First-principles data

| Crystal | System | Theory | Effective coordination number of Nd | Mean bond length of Nd [Å] | Effective coordination number of Zr | Mean bond length of Zr [Å] | Effective coordination number of O | Mean bond length of O [Å] |
|---|---|---|---|---|---|---|---|---|
| monoclinic ZrO2, space group P21/c, doped with neodymium (6.25% of cation sites) and containing 1.56% compensating oxygen vacancies | clamped to the polar phase's (001) plane at 0% biaxial strain, in its own lowest orientation, one quasi-random Zr30Nd2O63 cell | r²SCAN+rVV10 | 6.3 | 2.322 | 6.6 | 2.140 | 3.4 | 2.146 |